compound  space group  theory  result
KPuMo2O8  P-3m1, trigonal  r2SCAN+U  magnitude of ms(Pu) with SOC 4.22 μ_B; total spin mag. moment incl. SO coupling 4.86 μB per formula unit
BiMnWO6  Cc, monoclinic  r2SCAN+U  magnitude of ms(Mn) with SOC 3.32 μ_B; total spin mag. moment incl. SO coupling 3.99 μB per formula unit
Ti2Ta4W3  P-3m1, trigonal  r²SCAN  magnitude of ms(Ti) with SOC 0.58 μ_B
Rb2MoI2Br4  C2/m, monoclinic  r2SCAN+U+rVV10  magnitude of ms(Mo) with SOC 1.60 μ_B
UB12  Fm-3m, cubic  r²SCAN  magnitude of ms(U) with SOC 0.44 μ_B
MnRuPt6  C2/m, monoclinic  r²SCAN  magnitude of ms(Mn) with SOC 4.01 μ_B; magnitude of ms(Ru) with SOC 1.50 μ_B
Ta3V4Sn  P4/mmm, tetragonal  r²SCAN  magnitude of ms(V) with SOC 1.28 μ_B
K2CeAcTe4  P2/m, monoclinic  r2SCAN+rVV10  magnitude of ms(Ce) with SOC 1.04 μ_B
Cs2Rb2PtO4  C2/m, monoclinic  r²SCAN  magnitude of ms(Pt) with SOC 0.59 μ_B
RaPa2S5  I4/mcm  r2SCAN+rVV10  magnitude of ms(Pa) with SOC 0.70 μ_B; total spin mag. moment incl. SO coupling 1.87 μB per formula unit
RhPt2Au  P4mm, tetragonal  r²SCAN  magnitude of ms(Rh) with SOC 0.97 μ_B; total spin mag. moment incl. SO coupling 1.55 μB per formula unit
Mg30CrSnO32  P4/mmm  r2SCAN+U  magnitude of ms(Cr) with SOC 3.04 μ_B